Calculated properties

r2SCAN predicts that an O atom (bonded to 2 In, 1 Ga and 1 Zn; 3.26 Å from the defect) at an O vacancy (charge 0; the missing O was bonded to 1 Ga and 3 Zn; nearest metals Zn at 1.7 Å, Zn at 1.8 Å, Ga at 1.8 Å, Zn at 2.6 Å and In at 3.4 Å) in a-InGaZnO$_{4}$ (remark: not checked against measurements; a learned potential made the glass; with the core hole its sign may differ) has an initial-state O 1s core-level binding energy shift relative to the O average in the defect-free film of 0.22 eV and an initial-state O 1s core-level shift (CLS) from the same atom's binding energy in the pristine structure of -0.16 eV.